Calculated properties

- In3GaScN5 (R3m): BLYP (remark: doubtful: it includes the strain energy of another functional's geometry) energy of formation -0.4 eV/atom
- MoGeSi (I4mm): LAK density of states within about 0.2 eV of the Fermi level 0.070 states/eV per atom
- Nb2SiN (P4/mmm): PBEsol elastic Debye temperature 532.9 K
- rhombohedral bismuth ferrite (R3c): PBE largest spin moment on one atom 3.701 μB; vs lab value: ordered moment 3.7 μB (perovskite, for Fe, neutron diffraction)